Calculated properties

According to PBEsol, ThBaN2 (P6_3/mmc) has an incompressibility of 115 GPa.

At the a photodiode's simulation (drift-diffusion, with HSE06's gap and AMSET on r2SCAN's bands) level, AlAgBr4 (P-42c) (remark: for evenly absorbed light, since the calculation absorbs none) shows a PD bandwidth of 0.14 GHz and a J_sat of 16.3 A/cm².

At the r2SCAN level, NdBiO2Br2 (P4mm) shows a D_calc of 7.00 g/cm3 and a ΔE vs. competing phases of 5 meV atom⁻¹.

According to HSE06 with spin-orbit coupling, on the junction's k-mesh, Mg2VN3 (Cmc21) has a calculated bandgap of the junction crystal including SOC of 3.05 eV.

At the r2SCAN+rVV10 level, AlCa3Sb3 (Pnma) shows a formation energy from the elements of -1.02 eV per atom.

At the r2SCAN level, Be2GeSiAs4 (I-4) shows a D_calc of 4.49 g/cm3, a ΔE vs. competing phases of 0 meV atom⁻¹ and a cohesive energy (E_coh) of 3.72 eV per atom.

According to PBEsol, TaSnS2(0001) (P6_3/mmc) has a specific surface energy of 0.44 J/m^2.

At the Boltzmann equation in r2SCAN level, Be2CdTe3 (Cc) shows a relative coherence contribution to the lattice thermal conductivity at room temperature (BTE, r2SCAN) of 1.15 %, a κL,max/κL,min at room temperature (r2SCAN, BTE) of 1.14, a r2SCAN BTE phonon thermal conductivity κph in the direction of poorest heat conduction at room temperature of 7.09 W/(m·K), a mean fractional phonon linewidth at room temperature from r²SCAN Boltzmann transport calculations of 0.77 % and a lattice thermal conductivity (κxx + κyy + κzz)/3 at room temperature (r2SCAN, BTE) of 7.50 W/(m·K).